First-principles data

Hf2TiV3In2C2 (Fmmm) by DFT-PBEsol (remark: doubtful: the cell and its end members may not have kept one structure) → enthalpy of mixing ΔH_mix from the P4/mmm end members HfTi2InC and HfV2InC 0.022 meV per atom
Hf2Ti3VIn2C2 (Fmmm) by r2SCAN+SOC (remark: doubtful: the cell and its end members may not have kept one structure) → enthalpy of mixing ΔH_mix from the P4/mmm end members HfTi2InC and HfV2InC 3.445 meV per atom